Calculated properties

compound & case & theory & remark & result \\
\hline
t-ZrO2 (101) slab in vacuum (P42/nmc, 5 cation layers) & indexed on a 3.6 × 3.6 × 5.2 Å cell, 1×2 cell, bare & r²SCAN+rVV10 & the same calculation in HSE06 missed its lab check; the k-mesh can miss a band edge & ionization energy from the bulk VBM averaged over both surfaces 7.54 eV \\
a free-standing (011) film of 8 cation layers cut from polar orthorhombic (Pca21) Hf0.5Zr0.5O2 & polar axis c, Hf and Zr in alternate planes, with 1 NH3 taken up on each face per 37 Å² cell & r²SCAN+rVV10 & the same calculation in HSE06 missed its lab check; it may have no barrier to the lower form; sensitive to the arrangement of H; only metastable; the k-mesh can miss a band edge & bulk-referenced ionization potential of the positively polarized surface 5.54 eV; ionisation energy from the bulk band edge (polarisation's negative face) 7.62 eV \\
a free-standing (101) film of 5 cation layers cut from tetragonal (P42/nmc) HfO2 & indexed on a 3.6 × 3.6 × 5.2 Å cell, with 4 × (O replaced by 2 F) on each face per 45 Å² cell & one-shot HSE06 on r²SCAN+rVV10 orbitals and geometries & this method missed its lab check; it may have no barrier to the lower form; only metastable; the k-mesh can miss a band edge & ionization energy from the bulk VBM averaged over both surfaces 10.50 eV \\